First-principles data

r2SCAN run on NaAlAs₂O₇ [P2₁/c] finished: effective electron mass at 10° to the c direction = 0.43 m_e, electron mass in a direction 10° away from the perpendicular to the b–c plane = 0.48 m_e, electron mass parallel to the b-axis = 0.53 m_e
r2SCAN+U+rVV10 run on TlIn2TiI6 [P1] finished: electron effective mass m* along a direction tilted 24° from the reciprocal axis b* = 1.6 m_e, electron effective mass at 6° from [101̄] = 3.8 m_e, electron effective mass at 7° from [111] = 16 m_e
r2SCAN+U run on SrTi₄O₈ [C2/m] finished: electron mass parallel to the b-axis = 1.0 m_e, effective electron mass at 8° to the c direction = 12 m_e, electron mass in a direction 8° away from the perpendicular to the b–c plane = 41 m_e
r2SCAN run on Mg₂ZnO₃ [P3̄m1] finished: m_n* parallel to the (001) plane = 0.34 m_e, electron effective mass m_e* along the c direction = 0.35 m_e